Calculated properties

We ran DD-RSH-CAM on the Fe_W defect in tungstenite (tungsten(IV) sulfide) (space group P6₃/mmc) and found that its distance from the Fe atom to its nearest neighbour, S (charge 0) is 2.42 Å, its displacement of the Fe atom from the lattice site (charge 0) is 0.02 Å, its distance from the Fe atom to its nearest neighbour, S (charge -1) is 2.42 Å, its displacement of the Fe atom from the lattice site (charge -1) is 0.05 Å, its distance from the Fe atom to its nearest neighbour, S (charge -2) is 2.40 Å and its displacement of the Fe atom from the lattice site (charge -2) is 0.04 Å.
When interstitial Fe in wurtzite CdS (space group P63mc) is calculated with r2SCAN+rVV10, the distance from the Fe atom to its nearest neighbour, S (charge +2) is 2.27 Å and the distance from the Fe atom to its nearest neighbour, S (charge +1) is 2.26 Å.